According to PBEsol+DMFT, the nickel silver sulfide Ni₂AgS₄ (P2/m, no. 10) (at the lattice parameters of Pt₂AgS₄) has a largest lasting moment of a d shell in the paramagnet of 0.201 μB, a largest instantaneous moment of a d shell of 1.134 μB and a mass enhancement of the quasiparticles of 1.154. At the PBEsol+DMFT level, NiCo2 (Fd-3m) (on the lattice of RhCo2) shows a largest lasting moment of a d shell in the paramagnet of 1.044 μB, a largest instantaneous moment of a d shell of 1.665 μB and a mass enhancement of the quasiparticles of 2.943. At the PBEsol+DMFT level, MnLiPO (Pmma, no. 51) shows a largest lasting moment of a d shell in the paramagnet of 3.109 μB and a largest instantaneous moment of a d shell of 3.348 μB. According to PBEsol+DMFT, the copper nickel molybdenum oxide Cu₂NiMoO₆ (R3, no. 146) has a largest lasting moment of a d shell in the paramagnet of 1.779 μB and a largest instantaneous moment of a d shell of 1.843 μB. At the PBEsol+DMFT level, the manganese ruthenium bromide MnRuBr₆ (C2/m, no. 12) shows a largest lasting moment of a d shell in the paramagnet of 4.808 μB and a largest instantaneous moment of a d shell of 4.827 μB. According to PBEsol+DMFT, intermetallic MnFe₃PtNi₃ (Imm2, no. 44) has a largest lasting moment of a d shell in the paramagnet of 3.455 μB and a largest instantaneous moment of a d shell of 3.639 μB. At the PBEsol+DMFT level, NbMoW5 (Cm) (-1.5% biaxial strain in the (001) plane) shows a largest lasting moment of a d shell in the paramagnet of 0.000 μB, a largest instantaneous moment of a d shell of 1.714 μB and a mass enhancement of the quasiparticles of 1.024. At the PBEsol+DMFT level, intermetallic Pd₇Ag₄ (C2/m, no. 12) shows a largest lasting moment of a d shell in the paramagnet of 0.098 μB, a largest instantaneous moment of a d shell of 0.667 μB and a mass enhancement of the quasiparticles of 1.155. According to PBEsol+DMFT, intermetallic FeCo₃ (P4/mmm, no. 123) (at the lattice parameters of FeRu₃) has a largest lasting moment of a d shell in the paramagnet of 2.511 μB and a largest instantaneous moment of a d shell of 2.760 μB. At the PBEsol+DMFT level, PrRhNiGeSb (P4/nmm) (on the lattice of PrRhNiSnSb) shows a largest lasting moment of a d shell in the paramagnet of 0.107 μB, a largest instantaneous moment of a d shell of 1.189 μB and a mass enhancement of the quasiparticles of 1.147. According to PBEsol+DMFT, intermetallic TiNiAl₆ (C2/m, no. 12) (ordered, space group C2/m, 50% unlike pairs) has a largest lasting moment of a d shell in the paramagnet of 0.121 μB, a largest instantaneous moment of a d shell of 1.659 μB and a mass enhancement of the quasiparticles of 1.114. At the PBEsol+DMFT level, intermetallic Fe₄Ni₅ (I4/m, no. 87) (pressurized to 15 GPa) shows a largest lasting moment of a d shell in the paramagnet of 1.650 μB and a largest instantaneous moment of a d shell of 2.277 μB. According to PBEsol+DMFT, Fe2Mn (Immm) (remark: not the ground state) has a largest lasting moment of a d shell in the paramagnet of 0.698 μB, a largest instantaneous moment of a d shell of 2.181 μB and a mass enhancement of the quasiparticles of 1.971. At the PBEsol+DMFT level, the calcium vanadium oxide Ca₂V₃O₈ (C2/m, no. 12) ((001) in-plane biaxial strain of +0.75%) shows a largest lasting moment of a d shell in the paramagnet of 0.994 μB and a largest instantaneous moment of a d shell of 1.564 μB. At the PBEsol+DMFT level, Co3Ga (Pm-3m) (+2% biaxial strain in the (001) plane, other dimensions held) shows a largest lasting moment of a d shell in the paramagnet of 0.883 μB, a largest instantaneous moment of a d shell of 1.608 μB and a mass enhancement of the quasiparticles of 2.631. At the PBEsol+DMFT level, MnFeIr2Co2In2 (P-4m2) (P-4m2 order with 100% unlike pairs) shows a largest lasting moment of a d shell in the paramagnet of 3.815 μB and a largest instantaneous moment of a d shell of 3.941 μB. According to PBEsol+DMFT, intermetallic AlCo₂Cu₄ (P1, no. 1) has a largest lasting moment of a d shell in the paramagnet of 0.727 μB, a largest instantaneous moment of a d shell of 1.529 μB and a mass enhancement of the quasiparticles of 2.068. According to PBEsol+DMFT, intermetallic TmMn₂Sn₂ (I4/mmm, no. 139) (at the lattice parameters of TmMn₂Ge₂) has a largest lasting moment of a d shell in the paramagnet of 2.052 μB and a largest instantaneous moment of a d shell of 2.654 μB. According to PBEsol+DMFT, Ge₂MnTe₄ (R3̄m, no. 166) has a largest lasting moment of a d shell in the paramagnet of 3.609 μB and a largest instantaneous moment of a d shell of 3.758 μB. According to PBEsol+DMFT, intermetallic Mg₂RhAl (P6₃/mmc, no. 194) has a largest lasting moment of a d shell in the paramagnet of 0.021 μB, a largest instantaneous moment of a d shell of 1.000 μB and a mass enhancement of the quasiparticles of 1.022. According to PBEsol+DMFT, intermetallic RuPt (P4/mmm, no. 123) (under +3.38% shear between [001] and [100]) has a largest lasting moment of a d shell in the paramagnet of 0.245 μB, a largest instantaneous moment of a d shell of 1.620 μB and a mass enhancement of the quasiparticles of 1.202. At the PBEsol+DMFT level, the tantalum molybdenum silicide TaMoSi (P6̄2m, no. 189) shows a largest lasting moment of a d shell in the paramagnet of 0.082 μB, a largest instantaneous moment of a d shell of 1.709 μB and a mass enhancement of the quasiparticles of 1.073. According to PBEsol+DMFT, NiBa₂O₃F (P4/nmm, no. 129) has a largest lasting moment of a d shell in the paramagnet of 0.941 μB, a largest instantaneous moment of a d shell of 1.471 μB and a mass enhancement of the quasiparticles of 2.701. According to PBEsol+DMFT, intermetallic HfFe₂Al (Fm3̄m, no. 225) has a largest lasting moment of a d shell in the paramagnet of 0.440 μB, a largest instantaneous moment of a d shell of 1.715 μB and a mass enhancement of the quasiparticles of 1.538.